When the zirconium-vacancy pair (Zr<sub>La</sub>–V<sub>O</sub>) in hexagonal La<sub>2</sub>O<sub>3</sub> in P-3m1, No. 164 (charge 0, spin 1/2, on the O site with 4 La at a mean 2.39 Å, about Cs symmetry, nucleus: La with 7 O at 2.37 to 2.88 Å, 3.62 Å from the atom with the most spin, mean of 2 alike) is calculated with r²SCAN on HSE06 geometries (remark: this charge is never the stable one), the Voronoi spin population of the atom is 0.043 electrons.
We ran r²SCAN+rVV10 on anion-doped polar o-ZrO<sub>2</sub> with 1.56% of the anion sites occupied by C and 1.56% of the O sites vacant as charge compensation (σ = 0, Zr<sub>32</sub>CO<sub>62</sub> simulation cell, monodomain, direction 1 = longest axis, direction 3 = +P defined from the fluorite structure) and found that its clamped-ion contribution to the piezoelectric constant e33 is 0.61 C m⁻², its ion-relaxation contribution to e33 is -1.81 C m⁻² and its frozen-ion elastic constant C33 is 435 GPa.
When the magnesium-zinc pair (Mg<sub>Zn</sub>–Zn<sub>Ga</sub>) in Ga1 In1 O4 Zn1 in P2/m, No. 10 (ordered cations, spin moment of 1 μB in the 0 charge state and 0 μB in the -1 charge state) is calculated with HISS, the configuration-coordinate difference ΔQ between the q = 0 and q = -1 equilibrium geometries is 2.90 amu^½ Å and the ΔR<sub>max</sub> between charge states 0 and -1 is 0.16 Å.
We ran harmonic transition-state theory on optB88-vdW//rev-vdW-DF2 on the reaction ScCp2* + H* → Sc(Cp)* + CpH* on Sc/Si-terminated ScSi(010) (axes c < a < b) (remark: the same calculation in rev-vdW-DF2 missed its lab check on barriers; the path's real top is probably higher; only an estimate, as no saddle converged) and found that its log₁₀(k<sub>1</sub>/s⁻¹), forward step, per site with θ = 1 for each adsorbed reactant, T = 200 °C is -14.0, its log₁₀(k<sub>1</sub>/s⁻¹), forward step, per site with θ = 1 for each adsorbed reactant, T = 300 °C is -9.1, its log₁₀(k<sub>1</sub>/s⁻¹), forward step, per site with θ = 1 for each adsorbed reactant, T = 400 °C is -5.8 and its log10(k<sub>rev</sub>/s⁻¹) at 300 °C, per site at unit coverages is 6.7.